Ni_Rh in tetragonal lanthanum manganese rhodium germanide LaMnRhGe₂ (I-4m2) (1 in 6) was studied in PBEsol, where its length of lattice vector a equals 4.099 Å, its c equals 10.64 Å, its mean dopant-site bond length (CN = 4) equals 2.372 Å and its relative change in volume per atom equals -0.450 %.